Crystal  Space group  Case  Functional  Remark  Result
ordered Ga0.75Al0.25P0.25As0.75  R3m, No. 160  (11-20) in-plane biaxial strain of +1.2%  r2SCAN+rVV10  -  strain energy 3.356 meV/atom; average in-plane stress (tensile positive) 2.012 GPa
MnGa2Sn6  P-62m, No. 189  -  LAK  not the ground state  total magnetic moment per atom 0.4 Bohr magnetons per atom
Ti6N  Cmmm, No. 65  -  PBEsol  -  room-temperature resistivity 62 μΩ cm
LaAuAgGe2  I-4m2  -  PBEsol  without LO-TO splitting  highest-frequency Γ mode without LO–TO splitting 253 cm^-1
Cd4O3S  I-42m, No. 121  under 12 GPa  PET-OMAD-S (machine-learned potential)  -  volume per atom 14 A^3/atom
NaInS2  P3m1, No. 156  -  SOGGA  -  computed smallest direct gap 1.885 eV
Zr4TaAl  Amm2  -  PBEsol  -  transverse sound velocity vt of the polycrystalline aggregate 1.926 km/s; Debye temperature from elastic constants 237.9 K
LiZrRuP  F-43m, No. 216  -  vdW-DF-cx  -  computed smallest direct gap 1.825 eV
2H-SnS2  P-3m1  +1.6% biaxial strain in the (10-10) plane, other dimensions held  HSE06+D3  -  lowest q = 0 optical phonon frequency ν_opt (minus sign if imaginary) 200.4 cm^-1
CsIF6  R-3m, No. 166  -  PBEsol+D3(BJ)  without LO-TO splitting  highest-frequency Γ mode without LO–TO splitting 546 cm^-1
Ba3CaMg2  P4/mmm  -  PET-OMAD-S (machine-learned potential)  -  GH 8.67 GPa; E_Hill 21.61 GPa; C11 23.85 GPa; C12 9.00 GPa; C13 11.82 GPa; C33 15.98 GPa
ordered Mg0.4Zn0.6Se0.6Te0.4  R3m, No. 160  -  vdW-DF3-opt2  doubtful: it includes the strain energy of another functional's geometry  ΔEf -0.7 eV/atom